Simulation summary

octafluorocyclobutane adsorbed on β-Si3N4(0001) with 6.0 OH and 6.0 NH per nm², molecularly adsorbed at 0.67 per nm² / ωB97M-V//r²SCAN+rVV10 (remark: not checked against measurements; the surface is metastable, as it has a lower form) / binding energy to the surface (negative if bound): -0.54 eV
H2O adsorbed on bare Mo(110), coverage 0.89 per nm², intact / rev-vdW-DF2 (remark: the same calculation in r2SCAN+rVV10 missed its lab check; at best metastable, as a reacted form is lower in r2SCAN+rVV10) / binding energy to the surface (negative if bound): -0.68 eV
NiCp2 adsorbed on fluorinated α-Al2O3(0001), with 15.3 bridging F per nm², molecularly adsorbed at 0.73 per nm² / r²SCAN+rVV10 (remark: not checked against measurements) / binding energy to the surface (negative if bound): -0.41 eV
NH3 on α-SiO2(0001) (quartz) with 9.7 F/nm², molecularly adsorbed at 0.70 per nm² / rev-vdW-DF2//r²SCAN+rVV10 (remark: not checked against measurements) / binding energy to the surface (negative if bound): -0.60 eV